Simulation summary

a-InGaZnO4 model prepared by cooling at 3 K/ps, Ga atom (with a share of the trapped electrons; neighbours O at 1.93, 2.03, 2.03 and 2.07 Å; nearest metal Ga at 2.60 Å; 1.21 Å from the defect) at an O vacancy holding one H (charge -1; as H on metal; the missing O was bonded to 1 In, 1 Ga and 2 Zn; nearest metals Ga at 1.2 Å, Ga at 1.7 Å, Ga at 2.8 Å, Zn at 3.0 Å and In at 3.3 Å)
functional: HSE06 ΔSCF on r²SCAN geometries
remark: not checked against measurements; a learned potential made the glass; it may ionize in a larger cell; metals trap two of the electrons, and in HSE06 such forms are almost never as stable as charge +1; without the cell's charged background, about 0.2 eV higher per unit of positive charge
core-electron binding energy shift ΔCEBE of Ga 2p from the Ga mean in the defect-free film: -0.49 eV